compound & system & theory & remark & result \\
\hline
the reaction NbH3Cp2(g) + 2 SiH3CH3(g) → NbSi2(s) + 2 CpH(g) + 5/2 H2(g) + 2 CH4(g) & - & CCSD(T) with measured sublimation enthalpies and rev-vdW-DF2's formation energy of the solid & - & 298 K reaction enthalpy -1.42 eV \\
gas-phase dissociation SiPh(OMe)2 → Si(OMe)2 + Ph & - & r²SCAN-D4//ωB97X-D3(BJ) & not checked against measurements & bond cleavage energy at 0 K 2.21 eV \\
an interstitial O2 molecule in amorphous InGaZnO4 of low density (4.75 g/cm³) & at a site beside a void where it rests at charge 0 as a triplet O2 molecule, with O bonded to no metal, and O bonded to no metal & DFT-r2SCAN & a learned potential made the glass; not checked against measurements, and a related check on crystals missed; one site in one model; in a larger cell the conduction band may take its electrons & Ec − ε(0/-1) 0.41 eV \\
an adlayer of Me-amd on Al-terminated θ-CuAl2(001) & 1.46 nm² cell, Me-amd: N,N'-dimethylacetamidinate & optB88-vdW//rev-vdW-DF2 & not checked against measurements & adlayer formation energy per adsorbate at 0.7 nm⁻², from CH4(g), NH3(g) and H2(g) 2.18 eV; adlayer formation energy per adsorbate at 1.4 nm⁻², from CH4(g), NH3(g) and H2(g) 2.15 eV; adlayer formation energy per adsorbate at 2.1 nm⁻², from CH4(g), NH3(g) and H2(g) 2.18 eV; adlayer formation energy per adsorbate at 2.7 nm⁻², from CH4(g), NH3(g) and H2(g) 2.28 eV; adlayer formation energy per adsorbate at 3.4 nm⁻², from CH4(g), NH3(g) and H2(g) 2.50 eV \\
SiGe (space group F-43m) doped with 7.3×10²⁰ cm⁻³ B occupying 3.12% of the Si sublattice & periodically doped ordered alloy, neutral impurities, r2SCAN cell parameters from before doping & DFT-r2SCAN & not checked against measurements & ⟨Δa/a⟩ expected on full cell relaxation -0.412 %; ratio of linear lattice strain to dopant concentration, ε/N -5.62 Å3; calculated energy gap change attributable purely to doping-induced lattice strain -0.019 eV \\
a free-standing (110) film of 8 cation layers cut from monoclinic (P21/c) ZrO2 & at +1.5% biaxial strain, bare & r²SCAN+rVV10 & not checked against measurements & mean d(M–O_2c) at the surface 1.99 Å; Bader partial charge averaged over surface oxygen atoms bridging 2 cations -1.25 e; mean d(M–O_3c) at the surface 2.13 Å; Bader partial charge averaged over surface oxygen atoms bridging 3 cations -1.32 e \\
CH3C(C)CHC(CH)CH3 adsorbed on the Ru(0001) surface & - & rev-vdW-DF2 & this method missed its lab check & formation energy referenced to gas-phase CH4 and H2 4.42 eV \\
BH3* dissociation to BH2* + H* on F/Ir(111) with 13.6 F atoms/nm² & surface cell area 1.03 nm² & optB88-vdW//rev-vdW-DF2 & not checked against measurements & energy change of the surface reaction, each species adsorbed on its own -0.83 eV \\
amorphous In-Ga-Zn-O (In:Ga:Zn = 2:1:2) & Zn atom (bonded to 4 O; 3.73 Å from the defect) at interstitial H (charge +1; as a hydroxyl; nearest metals Zn at 2.4 Å, Zn at 2.5 Å, In at 2.8 Å, Ga at 3.0 Å and In at 3.1 Å) & LAK on r²SCAN geometries & such values missed their lab check; a learned potential made the glass & ⁶⁷Zn C_Q -22.5 MHz \\
1L-In2S3 (α-In2Se3 type) & with +4% biaxial strain applied, after relaxing an initially polar structure, 4-fold metal sites below 6-fold metal sites & r²SCAN+rVV10 & not checked against measurements & VBM at K relative to the vacuum level above -7.416 eV; zone-center conduction-band minimum (CBM) measured from the upper-surface vacuum level -6.128 eV \\
free-standing slab model of the (100) surface of polar orthorhombic Pmn2_1 HfO2 containing 8 cation layers & indexed with a = 3.4 Å, b = 5.1 Å, c = 3.8 Å, no adsorbates & r²SCAN+rVV10 & not checked against measurements & mean metal–ligand bond distance ⟨d⟩ in metal layer 1 numbered from the surface and averaged over the two faces 2.044 Å; mean metal–ligand bond distance ⟨d⟩ in metal layer 2 numbered from the surface and averaged over the two faces 2.130 Å; mean metal–ligand bond distance ⟨d⟩ in metal layer 3 numbered from the surface and averaged over the two faces 2.120 Å; mean metal–ligand bond distance ⟨d⟩ in metal layer 4 numbered from the surface and averaged over the two faces 2.129 Å \\
the aqueous cleavage of the In-As bond of In(OH)2(H2O)-AsH2 (a cluster model of InAs) by HBr & 3 further explicit waters, etchant at 1 mol/L, its parts already together, a path on which the metal first binds the new group & r²SCAN-D4/SMD//B3LYP-D4 & this method missed its lab check; the change with temperature is unreliable; the metal has fewer neighbors than in many solids, so may react far more easily than its film; the metal may hold too few waters; ωB97M-V's barriers on metals are below measured ones & log10(k_Eyring/s⁻¹) per bond at 80 °C with 1 mol/L pre-associated etchant -0.7 \\